When ScYO3 (R32) is calculated with r2SCAN+rVV10 (remark: doubtful), the hole mass (harmonic mean over directions) is 1.943 m_e.
When monoclinic Cd2 Hg1 Mg1 Te4 (Cm) (+1.2% uniaxial strain along [001]) is calculated with PBE+D3(BJ), the hole mass (harmonic mean over directions) is 0.170 m_e.
When AlB5N6 (R32) (+2% biaxial strain in the (0001) plane) is calculated with revPBE+D3(BJ), the hole mass (harmonic mean over directions) is 1.019 m_e.
We ran PBE+D3(BJ) on Sn2ZrS6 (P-3m1) (on the lattice of Sn2PtS6) (remark: doubtful) and found that its hole mass (harmonic mean over directions) is 0.511 m_e.